Computed values

BiZr4Te3 (Pmmn); r²SCAN+rVV10; volume-normalized absorption cross section of a small nanosphere in water (400–700 nm) 14 μm²/μm³; volume-normalized absorption cross section of a small nanosphere in water (700–1350 nm) 4.8 μm²/μm³
SrAu4ZnAl2 (R-3m); DFT-r2SCAN; reflectance at a wavelength of 450 nm 62 %; reflectance at a wavelength of 550 nm 68 %; reflectance at a wavelength of 633 nm 72 %; reflectance at a wavelength of 650 nm 74 %
KPdAlF6 (P312); DFT-r2SCAN; atomic volume 15.4 A^3/atom
LaPd6Te2 (I4mm); DFT-r2SCAN; volume-normalized absorption cross section of a small nanosphere in water (400–700 nm) 18 μm²/μm³; volume-normalized absorption cross section of a small nanosphere in water (700–1350 nm) 6.4 μm²/μm³
V3Ga (Fm-3m); DFT-r2SCAN; atomic volume 13.9 A^3/atom
Nb4MnRh5 (P4/mmm); DFT-r2SCAN; g(EF) 0.77 per eV per atom
MgZn2Al (P4/mmm); DFT-r2SCAN; imaginary dielectric function ε2 (interband only) at 0.5 eV 84; imaginary dielectric function ε2 (interband only) at 0.75 eV 47; imaginary dielectric function ε2 (interband only) at 1 eV 52; imaginary dielectric function ε2 (interband only) at 1.25 eV 36; imaginary dielectric function ε2 (interband only) at 1.5 eV 23; imaginary dielectric function ε2 (interband only) at 2 eV 29
FeRh2Ir (I-4m2); DFT-r2SCAN; average Fe Bader charge 0.78 e; average Rh Bader charge -0.15 e; average Ir Bader charge -0.48 e
CsAgBrCl (P4/nmm); r²SCAN+rVV10 shifted to the HSE06 gap; static index of refraction (electronic only) 1.80; high-frequency dielectric constant ε∞ 3.24; refractive index at 589 nm 1.84; static electronic birefringence 0.022; double refraction for 589 nm light 0.029; Abbe number (νd) 28
CsRbNaF3 (P2_1/m); DFT-r2SCAN; me* (10° from c*) 0.45 m₀; effective mass of electrons at an angle of 10° to the crystallographic a axis 0.52 m₀; effective mass of electrons along the crystallographic b axis 0.53 m₀
La10MgTi7O30 (P3); DFT-HSE06; computed min. direct gap 3.88 eV; computed band gap including spin-orbit coupling 3.79 eV
anti-rutile Ti2N; DFT-r2SCAN; g(EF) 0.45 per eV per atom